With TM, we obtain for YbCoNiSi$_2$ [F222, No. 22] (remark: doubtful: it includes the strain energy of another functional's geometry) an excess enthalpy over a mechanical mixture of I4/mmm YbNi$_2$Si$_2$ and I4/mmm YbCo$_2$Si$_2$ of 15.13 meV/atom.